WNbS4 [P-6m2]
functional: rVV10
density of states within about 0.2 eV of the Fermi energy: 0.460 states/eV per atom